First-principles data

Formula	Symmetry	Functional	Result
MnMg2CaS4	#139	DFT (r2SCAN)	electron mass (in the ab plane) 0.61 m_e; electron mass (along c) 1.1 m_e
Zn2Ag3	#15	DFT (r2SCAN)	electrons per atom (filled shells, Ag 4d) 9.9; band centre from the Fermi level (filled shells, Ag 4d) -5.21 eV; electrons per atom (filled shells, Zn 3d) 10; band centre from the Fermi level (filled shells, Zn 3d) -7.76 eV
CuYC	#12	DFT (r2SCAN)	reflectance (450 nm) 44 %; reflectance (550 nm) 46 %; reflectance (633 nm) 49 %; reflectance (650 nm) 49 %
C12H10CoN4O6V2	#2	r²SCAN+rVV10	largest spin moment within a sphere 2.46 μB
SnAlTi4	#12	DFT (r2SCAN)	states at Fermi level with spin-orbit coupling 0.56 per eV per atom
SrIrPdGaSn	P4/nmm	DFT (r2SCAN)	colour CIELAB (L*) 81; colour CIELAB (a*) -2; colour CIELAB (b*) 10; colour CIELAB (C*) 10
VNbTa2	#123	DFT (r2SCAN)	absorption of a small sphere in water (400 to 700 nm) 14 μm²/μm³; absorption of a small sphere in water (700 to 1350 nm) 4.4 μm²/μm³
MoTa4Se10	#8	r²SCAN+rVV10	elastic constant (C46) -23.7 GPa